Computed values

hexagonal ReSSe [P6<sub>3</sub>mc, No. 186] by DFT-PBEsol → N(E) within ~0.2 eV of E<sub>F</sub> 0.746 states/eV per atom